Simulation summary

## ordered Ba0.5Ca0.5O [Pnma], Li on the Ca site
r2SCAN with HSE06 band edges results
remark: further charges may be stable
photoluminescence linewidth at 300 K for recombination of a conduction-band electron with the defect in charge state 0: 0.54 eV

## Sr2Ge3O8 [C2/m], (31-1)-oriented surface, top layer O, then O and Ge, from the bulk band edges
HSE06 hybrid DFT results
electron affinity χ: 2.6 eV